Computed values

| compound | symmetry | system | theory | directionally averaged lattice thermal conductivity κL of the isotopically pure crystal at 300 K from the HSE06 phonon BTE [W/(m K)] | 4ph share of the total scattering rate of heat-carrying phonons at 300 K (HSE06 phonon BTE) [%] | Λ at κ_cum/κL = 0.5 (HSE06 phonon BTE, 300 K) [nm] |
|---|---|---|---|---|---|---|
| MoB2S4 | No. 160 | temperature: 300 | HSE06+D3 | 125.66 | 2.0 | 208.8 |